First-principles data

ceria (CeO2) (space group No. 225), Pd at an interstitial site (Pd_i)
functional: r2SCAN with HSE06 band edges
remark: a lower state may be missing; a further charge may be stable
highest thermodynamically stable charge state: 4 e
minimum stable charge state: -1 e